Calculated properties

LDA on r2SCAN+rVV10 geometries run on metal–ferroelectric–metal stack (P4mm PbZr0.5Ti0.5O3 (001) film, VN (001) electrodes, short-circuited), 17 cation planes thick, ending in (Zr,Ti)O2, ordered alloy, rock-salt VN strained to fit the film, abrupt single-domain model (remark: not checked against measurements; sensitive to spin; carriers spilled into the film in r2SCAN+rVV10, so barriers and fields reflect a pinned band edge, not the interface) finished: out-of-plane electric field E_film (negative if opposed to the polarization P) = -1.9 MV/cm